DFT results

1. tetragonal Ta<sub>8</sub>Mo(310) surface [I4/mmm, #139]: r2SCAN surface energy 2.82 J/m2
2. KAg2SbS4 [I-42m], (101) surface: r2SCAN+rVV10 surface energy 0.34 J/m2
3. cubic Cu<sub>3</sub>VS<sub>4</sub>(311) surface [P-43m, #215]: r2SCAN (remark: may be polar) surface energy 0.69 J/m2
4. orthorhombic V<sub>5</sub>InC<sub>2</sub>(012) surface [Immm, #71]: r2SCAN surface energy 2.24 J/m2